Calculated properties

gaseous RuH(CH3O)(acac)2(CO), acac: acetylacetonate by ωB97X-D3(BJ) (remark: a species has a lower, rearranged form) → magnitude of the dipole moment 0.89 D
formation of IrH(CH₂CHCH₂)(NH₂)(CO)₃ from Ir(CH₂CHCH₂)(CO)₃ and NH₃ by gas-phase oxidative addition by ωB97X-D3(BJ) → Mayer bond order between the newly bonded Ir and H atoms in the product 0.83
gas-phase dissociation SeMe(NHtBu) → SeMe + NHtBu by CCSD(T)//ωB97X-D3(BJ) (remark: not checked against measurements) → bond cleavage energy at 0 K 2.33 eV
wurtzite gallium nitride in P6₃mc, complex formed by a nitrogen self-interstitial and scandium replacing gallium, charge +1, spin 1, about Cs symmetry, nucleus: N with 1 N at 1.26 Å, 2 Ga at 1.98 Å and 1 Sc at 2.59 Å, part of the defect, 1.26 Å from the atom with the most spin by r²SCAN on HSE06 geometries → ¹⁴N nuclear quadrupole coupling constant 0.68 MHz, Voronoi spin population of the atom 0.710 electrons
a-InGaZnO (In:Ga:Zn = 2:1:2), In atom (neighbours O at 2.02, 2.11, 2.14 and 2.23 Å; nearest metal Ga at 2.95 Å; 2.4 Å from the defect) at an O vacancy (charge +2; the missing O was bonded to 2 In and 1 Ga; nearest metals Ga at 2.0 Å, In at 2.4 Å, In at 2.4 Å, Zn at 3.1 Å and Ga at 3.3 Å) by r2SCAN (remark: such values missed their lab check, which had only other elements; a learned potential made the glass) → C_Q(¹¹⁵In) -307 MHz, electric-field-gradient (EFG) asymmetry η 0.44
cubic ruthenium in Fm3̄m, (001)[100] shear loading, all other σ_ij = 0 by r2SCAN → length of the most stretched Ru–Ru bond at 0% shear strain 2.676 Å, length of the most stretched Ru–Ru bond at 1.4% shear strain 2.695 Å, length of the most stretched Ru–Ru bond at 3.5% shear strain 2.726 Å
corundum (aluminum oxide), complex formed by yttrium replacing aluminum and carbon replacing oxygen, charge -1, spin 1/2, about C1 symmetry, nucleus: Al with 5 O at 1.85 to 2.04 Å and 1 C at 1.91 Å, 1.91 Å from the atom with the most spin by DD-PBE0 on HSE06 geometries → aluminum-27 nuclear quadrupole coupling eQV_zz/h -14.7 MHz, Voronoi spin population of the atom 0.011 electrons
O interstitial near SiO₂ on both polar faces of Al₀.₂₅Ga₀.₇₅N, 0.5 Å into the amorphous SiO2 from interface 2, the N face, (000-1), of Al0.25Ga0.75N against SiO2, bonded to 2 Si at charge 0, bonded to 1 Ga + 1 Si at charge -2 by r2SCAN (remark: one site in one model; the defect moves or rebonds away from this site; not converged with the cell's size; an unsure charge correction; its depth differs with its charge; the same calculation in HSE06 missed its lab check) → energy of the 0/-2 transition level relative to the valence-band edge of Al₀.₂₅Ga₀.₇₅N 1.93 eV
hexagonal boron nitride, complex formed by hydrogen at an interstitial site and silicon replacing boron, at the measured lattice, charge +1, spin 1/2, about Cs symmetry, nucleus: N with 2 B at 1.43 to 1.44 Å and 1 Si at 1.69 Å, 1.69 Å from the atom with the most spin, mean of 2 alike by HSE06 (remark: this charge is never the stable one) → principal component of A(¹⁴N) with the smallest absolute value 11.3 MHz, intermediate-magnitude principal value of the ¹⁴N hyperfine tensor 11.6 MHz, ¹⁴N HFC tensor principal value of greatest magnitude 20.7 MHz, core polarisation term of the ¹⁴N isotropic HFCC -2.64 MHz
reaction Rh(EtCp)* + O* → Rh* + cyclo[C(CH2CH3)CH(O)CHCHCH]* on Rh(100) by harmonic transition-state theory on rev-vdW-DF2 (remark: this method missed its lab check on barriers; the saddle is only one stage's, and another may be higher; DFT didn't follow the whole path) → base-10 logarithm of the per-site forward rate constant in s⁻¹ at 200 °C and unit coverages -6.7, base-10 logarithm of the per-site forward rate constant in s⁻¹ at 300 °C and unit coverages -3.4, base-10 logarithm of the per-site forward rate constant in s⁻¹ at 400 °C and unit coverages -1.1, log10 of the reverse reaction rate per site in s⁻¹ at unit coverages and 300 °C 2.3
wurtzite CdS (P63mc) with Cl on 2.78% of the S sites (5.5×10²⁰ cm⁻³), periodic array of neutral dopants, at the undoped r2SCAN+rVV10 lattice, no spin-orbit coupling by TASK on r²SCAN geometries (remark: the same calculation in HSE06 missed its lab check) → optical effective mass along the c axis (undoped host, rigid bands, same electron concentration) 0.366 mₑ, optical effective mass for E ⊥ c (pure host, rigid bands, equal electron count) 0.413 mₑ
4H-silicon carbide in P6₃mc, complex formed by the carbon vacancy and gallium replacing silicon, 4H polytype, charge +1, on the C site with 4 Si at 1.89 Å and the Si site with 4 C at 1.89 to 1.90 Å, atom: Ga with 3 C at 1.97 Å, part of the defect by r2SCAN (remark: the vacancy's electrons may be shared out unevenly) → ground-state q_Bader(Ga) 1.06 e